First-principles data

* intermetallic WMo₃ (P2/m, No. 10), [100] axis strained by +4.5%, remaining dimensions unchanged: PET-OMat-S (machine-learned potential) energy relative to the unstrained cell 35.19 meV/atom, uniaxial stress, positive in tension 14.82 GPa